Calculated properties

hafnium oxide (Pca21, #29), complex of an O vacancy and a F atom occupying an O lattice site (V_O–F_O) / HSE (remark: shallow levels aren't counted) / highest stable charge state 3 e / lowest stable charge state q_min -3 e
HfCu2Te2Se (C2/m, #12), interstitial H (H_i) / r2SCAN with HSE06 band edges / number of unpaired electrons in the +1 charge state 0.00 / number of unpaired electrons in the 0 charge state 1 / number of unpaired electrons in the -1 charge state 0.00
ordered Ga0.25Al0.75N (Cm, #8), neutral Ga vacancy (V_Ga), Ga-rich / r²SCAN / defect formation energy 7.53 eV
HfTl2Se3 (P21/m, #11), Tl vacancy (V_Tl), site 2e at 0.06 0.25 0.16 / r2SCAN+rVV10 with HSE06 band edges / (0/-1) thermodynamic transition level above the valence band edge 0.01 eV
Al2Si2O7 (C2/c), Mg on Al's site / r2SCAN with HSE06 band edges (remark: further charges may be stable) / 300 K emission peak width (FWHM) for capture of a CBM electron by the 0 charge state 0.85 eV
NiNaK2F6(110) surface (I4/mmm, #139), outermost layer a half-occupied layer of K, subsurface F, from the bulk band edges / HSE / EA 3.77 eV
Al4InAgTe8(001) surface (C2, #5), outermost layer Te, subsurface Al, Te, Te and InAl, from the bulk band edges / HSE / EA 4.18 eV
Al5Mo(10-10) surface (P6322, #182), outermost layer MoAl3, subsurface MoAl3 and, on the other side, outermost layer 4 Al, subsurface MoAl3 / r²SCAN / average surface formation energy 1.74 J m⁻² / average isotropic surface stress (positive = tensile) 0.9 N/m